| Formula | Space group | Theory | Formation energy [eV/atom] |
|---|---|---|---|
| cubic cesium lead fluoride | Pm-3m | PBE | -2.51 |
| SrNbO2N (strontium niobium oxynitride) | Pmc2_1 | r²SCANh | -2.57 |
| Eu2PdTl | P4/mmm | r2SCAN | -0.57 |
| TlBiSe2 (thallium bismuth selenide) | R-3m | r²SCAN+rVV10 | -0.51 |